clean (001) face of TiSi₂ in the C54 structure, C atom (bonded to 3 H and C; one of 6 alike) of intact adsorbed SiH2(NHtBu)2, 0.64 nm⁻² coverage by r²SCAN on r²SCAN+rVV10 geometries (remark: the thin slab distorts; the surface is metastable, as it has a lower form; at best metastable, as a reacted form is lower) -> Bader charge of C (ground state) 0.02 e, range of the initial-state C 1s shifts over the like atoms (highest less lowest) 0.74 eV
α-cristobalite SiO₂(101) with 4.9 Q³ silanols/nm², C atom (in C5H5Ni; bonded to H, 2 C and Ni; one of 5 alike) of the adsorbed product of the step O-H* + NiCp2 → O-Ni(C5H5)* + CpH, 0.61 nm⁻² coverage by r²SCAN on r²SCAN+rVV10 geometries (remark: the product may have lower forms) -> Bader charge of C (ground state) -0.17 e, Bader charge of C (with the core hole, counting its charge) -1.22 e, adsorbate's gain of Bader electrons with the core hole (which overstates the charge transfer) 0.16, range of the initial-state C 1s shifts over the like atoms (highest less lowest) 0.14 eV
a-InGaZnO₄ (6.9 OH/nm²), C atom (in C8H19N2Ta; bonded to N and 3 C) of the adsorbed product of the step O-H* + O-Ta(NtBu)(NEt2)2* → (O)2Ta(NtBu)(NEt2)* + HNEt2 (earlier: Ta(NtBu)(NEt2)3 binds at O-H and loses NEt2 as HNEt2), 0.86 nm⁻² coverage by r²SCAN on r²SCAN+rVV10 geometries (remark: one small patch, and a learned potential made the glass; the surface is metastable, as it has a lower form; the product may have lower forms) -> Bader charge of C (ground state) 0.48 e, Bader charge of C (with the core hole, counting its charge) -0.64 e, adsorbate's gain of Bader electrons with the core hole (which overstates the charge transfer) 0.16
amorphous Al2O3 with 7.2 OH per nm², C atom (bonded to 3 H and C; one of 6 alike) of intact adsorbed W(NtBu)2(NMe2)2, coverage 0.45 per nm² by r²SCAN on r²SCAN+rVV10 geometries (remark: one small patch, and a learned potential made the glass; the surface is metastable, as it has a lower form; at best metastable, as a reacted form is lower) -> Bader charge of C (ground state) 0.05 e, Bader charge of C (with the core hole, counting its charge) -1.09 e, adsorbate's gain of Bader electrons with the core hole (which overstates the charge transfer) 0.09, range of the initial-state C 1s shifts over the like atoms (highest less lowest) 0.39 eV
adsorbate-free Mo(110), C atom (in C4H12N2Ti; bonded to 3 H and N; C-N 1.44 Å) of the adsorbed product of the step Ti(NMe2)3* → Ti(NMe2)2* + NMe2* (earlier: Ti(NMe2)4 dissociates at its bond to NMe2), 0.89 nm⁻² coverage by r²SCAN on r²SCAN+rVV10 geometries (remark: the product may have lower forms; the hole is probably overscreened in this small cell) -> Bader charge of C (with the core hole, counting its charge) -0.75 e, adsorbate's gain of Bader electrons with the core hole (which overstates the charge transfer) 0.69